First-principles data

According to SCAN+rVV10, Cs2SeI4 [I4/mmm] (remark: doubtful) has a directionally averaged hole effective mass (harmonic mean) of 4.206 m0. According to r2SCAN, WPd₄ [I4/m] has a resistivity ρ at 300 K of 26 μΩ-cm.